{"formula": "LiGaO2 (lithium gallium oxide)", "sg": "P4_12_12", "case": "(001) facet, slab thickness = 9.6 Å", "measured": "bulk LiGaO2 (orthorhombic, Pna21): band gap = 5.6 eV", "xc": "HSE06@PBE", "computed minimum direct band gap [eV]": 4.384}
{"formula": "FeCoSi4 (iron cobalt silicide)", "sg": "C2/m", "case": "(001) facet, slab thickness = 12.9 Å", "xc": "DFT-PBEsol", "remark": "doubtful", "average nearest-neighbor distance ⟨dNN⟩ [Å]": 2.281, "separation of the film's two opposite outermost atomic planes [Å]": 11.87, "minimum atomic pair distance r_min [Å]": 2.256}
{"formula": "In5NAs4", "sg": "Cm", "case": "V_As (q = 0) (site 3 of 4), 30-atom supercell, referenced to the pure elements", "xc": "DFT-PBE", "defect formation energy [eV]": 1.87}
{"formula": "ZnGeAsP", "sg": "I2_12_12_1", "xc": "BLYP", "mixing energy relative to ZnGeAs2 and ZnGeP2 in the I-42d structure [meV atom⁻¹]": 8.086}